{"compound": "monoclinic HfO2", "space_group": "P21/c", "system": "La on Hf's site next to interstitial H, charge -1, spin 1/2, about C1 symmetry, nucleus: Hf with 7 O at 2.03 to 2.26 Å and 1 H at 2.37 Å, with the most spin", "method": "HSE", "remark": "hardly checked against measurements for such a metal; this charge is never the stable one; the orbital term is left out, and may be large; the isotropic part lacks core polarization", "principal ¹⁷⁷Hf hyperfine value (smallest in size) [MHz]": -5.39, "principal ¹⁷⁷Hf hyperfine value (middle in size) [MHz]": -23.1, "principal ¹⁷⁷Hf hyperfine value (largest in size) [MHz]": -32.1}